First-principles data

optB88-vdW//rev-vdW-DF2 gives CH2NH on the (111) surface of copper (remark: the same calculation in rev-vdW-DF2 missed its lab check on binding energies) a harmonic free energy of adsorption at 10 Pa (200 °C) of 0.42 eV, a harmonic free energy of adsorption at 10 Pa (300 °C) of 0.65 eV and a harmonic free energy of adsorption at 10 Pa (400 °C) of 0.87 eV.
rev-vdW-DF2 gives CH2CHC(O)CHCHCCH on the (110) surface of molybdenum (remark: this method missed its lab check on binding energies) a harmonic free energy of adsorption at 10 Pa (200 °C) of -5.66 eV, a harmonic free energy of adsorption at 10 Pa (300 °C) of -5.30 eV and a harmonic free energy of adsorption at 10 Pa (400 °C) of -4.94 eV.
rev-vdW-DF2 gives SiBrI3 adsorbed on Si-terminated Mo3Si(110) (remark: this method missed its lab check on binding energies) a harmonic free energy of adsorption at 10 Pa (200 °C) of -1.11 eV, a harmonic free energy of adsorption at 10 Pa (300 °C) of -0.83 eV and a harmonic free energy of adsorption at 10 Pa (400 °C) of -0.56 eV.
optB88-vdW//rev-vdW-DF2 gives CH3I adsorbed on CoAl(110) exposing both Al and Co atoms (remark: the same calculation in rev-vdW-DF2 missed its lab check on binding energies) a harmonic free energy of adsorption at 10 Pa (200 °C) of 0.19 eV, a harmonic free energy of adsorption at 10 Pa (300 °C) of 0.41 eV and a harmonic free energy of adsorption at 10 Pa (400 °C) of 0.64 eV.
rev-vdW-DF2 gives atomic Cl adsorbate/W(110) system (remark: this method missed its lab check on binding energies) a harmonic free energy of adsorption at 10 Pa (200 °C) of -3.24 eV, a harmonic free energy of adsorption at 10 Pa (300 °C) of -3.03 eV and a harmonic free energy of adsorption at 10 Pa (400 °C) of -2.82 eV.
RPBE//rev-vdW-DF2 predicts that Al(CH3)BrCl on Al-terminated γ-TiAl(110) (remark: the same calculation in rev-vdW-DF2 missed its lab check on binding energies) has a harmonic free energy of adsorption at 10 Pa (200 °C) of 0.37 eV, a harmonic free energy of adsorption at 10 Pa (300 °C) of 0.64 eV and a harmonic free energy of adsorption at 10 Pa (400 °C) of 0.91 eV.
rev-vdW-DF2 predicts that adsorbed SiBr4 on Si-terminated tetragonal MoSi2(112) (remark: this method missed its lab check on binding energies) has a harmonic free energy of adsorption at 10 Pa (200 °C) of 0.74 eV, a harmonic free energy of adsorption at 10 Pa (300 °C) of 0.99 eV and a harmonic free energy of adsorption at 10 Pa (400 °C) of 1.24 eV.
r2SCAN+rVV10//rev-vdW-DF2 gives CH3CH2CH2CH3 adsorbed on Al-terminated θ-CuAl2(001) (remark: the same calculation in rev-vdW-DF2 missed its lab check on binding energies) a harmonic free energy of adsorption at 10 Pa (200 °C) of 0.76 eV, a harmonic free energy of adsorption at 10 Pa (300 °C) of 0.98 eV and a harmonic free energy of adsorption at 10 Pa (400 °C) of 1.19 eV.